DFT results

When an S vacancy near the interface of amorphous HfO2 on monolayer MoS2 (1.5 Å into the monolayer MoS2 from interface 1, total charge 0, reaction: the S vacancy + H2 → 2 H on its cations) is calculated with RPBE (remark: one path at one site in one model; not checked against measurements), the energy of the initial state relative to the neutral site alone and H2 in the gas is 0.60 eV, the energy of the transition state relative to the neutral site alone and H2 in the gas is 0.99 eV and the energy of the final state relative to the neutral site alone and H2 in the gas is 0.20 eV.
When C$_{2}$H$_{5}$ dissociation into CH$_{3}$ and CH$_{2}$ on the Si-terminated (011) surface of IrSi (lattice axes b < a < c) is calculated with rev-vdW-DF2, the C-C distance in the transition state (breaking bond) is 2.06 Å, the magnitude of the transition state's imaginary frequency (rigid slab) is 430 cm-1, the net Bader charge on the adsorbate in the transition state is -0.47 e and the zero-point correction to the forward barrier is -0.08 eV.
We ran DFT (r2SCAN) on GaN (P63mc) with Si on 2.78% of the Ga sites (1.2×10²¹ cm⁻³) (periodic array of neutral dopants, at the undoped r2SCAN lattice, no spin-orbit coupling) (remark: the same calculation in HSE06 missed its lab check) and found that its Fermi level above the valence band edge is 3.632 eV, its rise of the absorption edge is 1.494 eV, its optical effective mass of the electrons is 0.467 m_e and its unscreened plasma energy is 1.90 eV.
When the reaction Si-N + HF → Si-F + H-N of one molecule with one Si-N bond in amorphous SiBCN with 8% H (modelled as Si28B24N54C8H10) (at one 1.67 Å bond picked as typical, with the attacked Si bonded to 3 N and 1 C, and the leaving N to 3 Si at angles of 124° and 140° to the bond) is calculated with r²SCAN+rVV10 (remark: this method missed its lab check on reaction energies; the glass is a bond-switching model; other bonds change too; this glass's gap and easiest reactions may be those of defects; the molecule falls apart with no barrier; the attacked bond doesn't fully break), the free energy of reaction (each gas at 1 bar, 25 °C) is 0.72 eV, the free energy of reaction (each gas at 1 bar, 400 °C) is 1.34 eV and the free energy of reaction (each gas at 1 bar, 900 °C) is 2.15 eV.
We ran DFT (r2SCAN) on the W-Si pair (W$_{\mathrm{Hf}}$–Si$_{\mathrm{Hf}}$) in m-hafnium oxide (charge +2, C1 symmetry, local vibrational mode: the highest of 2, mainly a stretch of O-Si) and found that its share of the mode's kinetic energy (on an O 1.64 Å from the defect's Si) is 0.72, its share of the mode's kinetic energy (on the defect's Si) is 0.19 and its share of the mode's kinetic energy (on an O 1.71 Å from the defect's Si) is 0.04.
When the reaction Al* + 3 F* + HCOOH(g) → Al vacancy + AlF2(HCOO)(g) + HF(g) at a top Al atom (originally bonded to 5 F) on fivefold-coordinated site on the α-AlF$_{3}$ (01-12) surface (in-plane supercell area: 1.92 nm2) is calculated with rev-vdW-DF2//r²SCAN+rVV10 (remark: r2SCAN+rVV10 missed its lab check on which materials etch), the overall reaction energy per atom removed is 4.50 eV.
We ran unimolecular rate theory on PBE0-D3(BJ) on gaseous Hf(N(CH3)2)4 (10 Pa in 100 Pa of N2) (remark: the same calculation in ωB97M-V missed its lab check on main-group rates) and found that its log10 of the total one-step unimolecular decomposition rate in s⁻¹ (100 °C) is -13.3, its log10 of the total one-step unimolecular decomposition rate in s⁻¹ (200 °C) is -7.7, its log10 of the total one-step unimolecular decomposition rate in s⁻¹ (300 °C) is -3.5, its log10 of the total one-step unimolecular decomposition rate in s⁻¹ (400 °C) is -0.2 and its temperature at which the total one-step unimolecular decomposition rate reaches 0.01 s⁻¹ is 340 °C.
When atomic B on the Rh(111) surface (1.8 B atoms/nm², most stable site) is calculated with RPBE on rescaled rev-vdW-DF2 geometries (remark: the same calculation in rev-vdW-DF2 missed its lab check on pure metals), the adsorption energy (B taken from gaseous BH3 minus 3/2 H2, negative if exothermic) is -1.05 eV.
We ran ωB97X-D3(BJ) on gaseous Rh(Me-amd)2⁻ (singlet, anion of: bis(N,N'-dimethylacetamidinato)rhodium) and found that its Hirshfeld charge on the Rh atom is 0.05 e and its Hirshfeld charge on each N,N'-dimethylacetamidinato ligand is -0.52 e.
We ran r²SCAN-D4//ωB97X-D3(BJ) on gaseous [ZnCl2]2 (name: zinc dichloride dimer) (remark: not checked against measurements) and found that its adiabatic ionization energy is 10.50 eV, its vertical electron affinity is 0.72 eV, its adiabatic electron affinity (the anion is rearranged) is 2.00 eV and its anion vertical detachment energy (the anion is rearranged) is 3.70 eV.
When an In atom (neighbours O at 2.08, 2.11, 2.13 and 2.48 Å; H at 1.85 Å; nearest metal Ga at 3.03 Å; 1.85 Å from the defect) at an O vacancy holding one H (charge -1; as H on metal; the missing O was bonded to 2 In and 1 Ga; nearest metals Ga at 1.6 Å, In at 2.1 Å, In at 2.7 Å, Ga at 3.5 Å and Ga at 3.6 Å) in amorphous InGaZnO4 (cooled at 270 K/ps) is calculated with DFT (r2SCAN) (remark: not checked against measurements; a learned potential made the glass; it may ionize in a larger cell; metals trap two of the electrons, and in HSE06 such forms are almost never as stable as charge +1; without the cell's charged background, about 0.2 eV higher per unit of positive charge; with the core hole its sign may differ), the initial-state In 1s binding-energy shift (relative to its element's mean in the defect-free film) is 0.13 eV and the initial-state In 1s binding-energy shift (relative to the same atom without the defect) is 0.39 eV.
We ran hybrid DFT (HSE06) on Ti incorporated on the Ga sublattice (Ti$_{\mathrm{Ga}}$) in CuAu-type GaInAs$_{2}$ (alloy with ordered site occupancies, energetically preferred defect structure taken separately for each charge) (remark: not checked against measurements) and found that its lowest principal value of the elastic dipole (positive if it expands the crystal) (charge +1, Fermi level at the valence band top) is -0.9 eV, its middle principal value of the elastic dipole (positive if it expands the crystal) (charge +1, Fermi level at the valence band top) is 2.9 eV and its highest principal value of the elastic dipole (positive if it expands the crystal) (charge +1, Fermi level at the valence band top) is 2.9 eV.
When C incorporated on the Si sublattice (C$_{\mathrm{Si}}$) in quartz (silica) (P3$_{2}$21) (charge -1, spin 1/2, about C1 symmetry, nucleus: O with 2 Si at 1.60 to 1.61 Å, 3.78 Å from the atom with the most spin) is calculated with hybrid DFT (HSE06) (remark: this charge is never the stable one), the isotropic ¹⁷O hyperfine coupling a is -7.84 MHz, the axial ¹⁷O hyperfine coupling b (A∥ = a + 2b) is -0.61 MHz, the quadrupole coupling eQVzz/h of ¹⁷O is -5.83 MHz, the field-gradient asymmetry η is 0.03, the net spin on the atom (in its Voronoi cell) is 0.004 electrons and the net s spin on the atom (in its PAW sphere) is 0.001 electrons.
We ran optB88-vdW//r²SCAN+rVV10 on Mo(C6H6)2 adsorbed on a full inhibitor layer of acetic acid (bound by AcOH → C2H3O2* + ½ H2; 5.6 per nm²), less one molecule per cell, on clean (100)-oriented TiN surface (1.78 nm² periodic slab model) (remark: not checked against measurements; a structure isn't fully relaxed) and found that its molecular adsorption energy (negative if bound) is -1.20 eV.
We ran r²SCAN+rVV10 on vacancy-compensated Mg-doped Pca2₁ HfO$_{2}$, Mg on 3.12% of cation sites and vacancies on 1.56% of O sites (film orientation (111), biaxial strain 0%, alloy model: one Hf$_{31}$MgO$_{63}$ SQS, domain state: single, tensor axes: 1 = long axis, 3 = P direction from the fluorite reference) and found that its clamped-ion piezoelectric constant e33 is 0.58 C/m², its internal-strain part of the piezoelectric constant e33 is -1.85 C/m² and its clamped-ion elastic constant C33 is 447 GPa.
When the Se + Pt system (two neutral atoms in free space) (lowest-energy state found, ratio of the interatomic potential to the unscreened nuclear repulsion) is calculated with scalar-relativistic r²SCAN (remark: not checked against measurements), the screening function (0.8 Å apart) is 0.0116, the screening function (0.9 Å apart) is 0.00803 and the screening function (1 Å apart) is 0.00553.
We ran CCSD(T)//ωB97X-D3(BJ) on the gas-phase dissociative electron attachment e⁻ + SiFClI2 → SiFI2 + Cl⁻ (remark: not checked against measurements) and found that its thermochemical threshold energy at 0 K is 1.01 eV.
When an H atom (neighbours Zn at 1.66 Å (which has 4 O), Zn at 1.68 Å (4 O); nearest O at 2.49 and 2.65 Å) at interstitial H (charge -1; as H on metal; nearest metals Zn at 1.7 Å, Zn at 1.7 Å, Ga at 2.5 Å, Zn at 3.0 Å and Ga at 3.2 Å) in amorphous indium gallium zinc oxide with an atomic ratio of In:Ga:Zn = 1:1:2 is calculated with LAK on r²SCAN geometries (remark: such values missed their lab check, which had only other elements; a learned potential made the glass; usually not the lowest form at this charge), the quadrupole coupling C_Q of ²H is 0.065 MHz and the field-gradient asymmetry η is 0.24.
We ran scalar-relativistic PBE0 on the Ru + Cs system (two neutral atoms in free space) (lowest-energy electronic solution found, vs. two non-interacting atoms) (remark: not checked against measurements) and found that its interaction energy (1.4 Å apart) is 46.37 eV, its interaction energy (1.5 Å apart) is 29.45 eV, its interaction energy (1.6 Å apart) is 18.18 eV, its interaction energy (1.8 Å apart) is 6.104 eV, its interaction energy (2 Å apart) is 1.310 eV and its interaction energy (2.2 Å apart) is -0.217 eV.
When a stack of pseudomorphic Si0.5Ge0.5 on Si(001) (IF1) is calculated with HISS (remark: not checked against measurements), the conduction band offset (CBM of Si less that of Si0.5Ge0.5) is -0.12 eV.
When Cu at the Σ9 symmetric tilt grain boundary with [1-10] tilt axis and (221) habit plane in fcc Al (0.96 nm² per solute atom) is calculated with DFT (r2SCAN) (remark: this method missed its lab check), the segregation energy from a substitutional site in bulk Al (negative if bound) (most stable site) is -0.36 eV.
When the reaction O-H* + Mo(NtBu)2(NMe2)2 → O-Mo(NtBu)2(NMe2)* + HNMe2 (Mo(NtBu)2(NMe2)2 = bis(tert-butylimido)bis(dimethylamido)molybdenum) on hydroxylated monoclinic ZrO2(-111), with 4.5 bridging OH per nm² (1.33 nm² cell) is calculated with HSE06-D3(BJ)//r²SCAN+rVV10 (remark: not checked against measurements), the reaction energy (from the separated reactants to the adsorbed products) is -1.64 eV, the reaction energy (from the separated reactants to the separated products) is -1.56 eV and the desorption energy of the gaseous product is 0.08 eV.
When the initial uptake of HfCl4 after the inhibitor (dimethylamino)trimethylsilane (100 Pa; a full layer wherever it stays) on bare NiSi(010), in the setting Pnma, whose b is the shortest axis versus amorphous SiO2 with 4.1 OH per nm² (precursor partial pressure 10 Pa) is calculated with transition-state theory on r²SCAN+rVV10 (no better than guessing on published processes) (remark: this method missed its lab check on sticking probabilities; first steps on ideal surfaces, not a film's selectivity; one patch of a glass that a learned potential made; the limits are for a further step that takes 1 s or no time; the slab has a lower form; this approach missed its lab check on selectivity; uptake on NiSi(010) may be too high; uptake on SiO2 may be too high), the lower limit of log10 of the uptake rate on NiSi(010) over that on SiO2 (250 °C) is 9.2 and the upper limit of log10 of the uptake rate on NiSi(010) over that on SiO2 (250 °C) is 12.0.
When the gas-phase reaction e + SiH → Si⁺ + H + 2e is calculated with B2GP-PLYP-D3(BJ)//ωB97X-D3(BJ) (remark: not checked against measurements), the thermochemical threshold energy at 0 K is 10.99 eV.
When a Zn atom (bonded to 4 O; to 5 O without the defect; 2.93 Å from the defect) at interstitial H (charge -1; as H on metal; nearest metals In at 1.8 Å, Zn at 1.9 Å, In at 2.5 Å, In at 2.8 Å and Zn at 2.8 Å) in amorphous InZnO_x (In/Zn = 1/1) is calculated with DFT (r2SCAN) (remark: not checked against measurements; a learned potential made the glass; usually not the lowest form at this charge; without the cell's charged background, about 0.2 eV higher per unit of positive charge; with the core hole its sign may differ), the initial-state Zn 1s binding-energy shift (relative to its element's mean in the defect-free film) is 0.03 eV and the initial-state Zn 1s binding-energy shift (relative to the same atom without the defect) is 0.32 eV.
We ran ωB97M-V/SMD//B3LYP-D4 on the aqueous cleavage of the Si-Si bond of SiH(SiH3)2-SiH3 (a cluster model of silicon) by water (helped by ethylenediamine) (3 further explicit waters, etchant at 1 mol/L, associative path) (remark: this method missed its lab check) and found that its Gibbs energy barrier at 25 °C (largest rise from the reactants or any minimum reached first) is 81.4 kJ/mol, its log10 of the Eyring rate per bond in s⁻¹ (25 °C, 1 mol/L of etchant) is -1.5 and its log10 of the second-order Eyring rate constant per bond in L mol⁻¹ s⁻¹ (25 °C, dilute limit) is -1.5.
We ran RPBE on Sc incorporated on the Ni sublattice (Sc$_{\mathrm{Ni}}$) in nickel disilicide (Fm-3m) (remark: not checked against measurements) and found that its isotropic principal value of the elastic dipole (positive if it expands the crystal) is 18.8 eV.
We ran hybrid DFT (HSE06) on an Al vacancy defect (Vac$_{\mathrm{Al}}$) in 2H-aluminum nitride (charge -1, spin 1, about Cs symmetry, nucleus: Al with 4 N at 1.87 to 1.89 Å, 1.87 Å from the atom with the most spin, mean of 2 alike) and found that its quadrupole coupling eQVzz/h of ²⁷Al is -3.73 MHz, its field-gradient asymmetry η is 0.60, its net spin on the atom (in its Voronoi cell) is 0.000 electrons, its net s spin on the atom (in its PAW sphere) is -0.003 electrons, its net p spin on the atom (in its PAW sphere) is -0.005 electrons and its net d spin on the atom (in its PAW sphere) is 0.004 electrons.
When CH/β-Mo$_{2}$N(001) (mixed Mo/N termination) is calculated with rev-vdW-DF2, the shortest bond from adsorbate C to surface Mo is 2.21 Å and the C-H bond length within the adsorbate is 1.12 Å.
We ran rev-vdW-DF2//r²SCAN+rVV10 on the removal of one surface atom as RuO4(g) on Ru(10-10) + 8.7 O/nm² (adsorbed on the bare surface) (in-plane supercell area: 0.92 nm2) (remark: not checked against measurements; an upper bound; r2SCAN+rVV10's magnetism here may be an artefact) and found that its removal energy (at the easiest site found, with any ligands taken from the surface) is 8.58 eV.
We ran HSE06 on r²SCAN geometries on an O atom (bonded to 2 In and 2 Ga; to 2 In and 1 Ga without the defect; 3.19 Å from the defect) at an O vacancy (charge 0; the missing O was bonded to 2 In and 1 Ga; nearest metals Ga at 1.6 Å, In at 2.0 Å, In at 2.6 Å, In at 2.9 Å and In at 3.7 Å) in amorphous InGaO_x (In/Ga = 3/1) (remark: such values missed their lab check; a learned potential made the glass) and found that its quadrupole coupling C_Q of ¹⁷O is 2.99 MHz.
When vacancy-compensated Ba-doped Pca2₁ ZrO$_{2}$, Ba on 9.38% of cation sites and vacancies on 4.69% of O sites (no applied stress, one SQS realization with cell contents Zr$_{29}$Ba$_{3}$O$_{61}$) is calculated with DFT (PBEsol) (remark: not checked against measurements; the polar phase is strongly distorted), the mean optical permittivity is 5.34.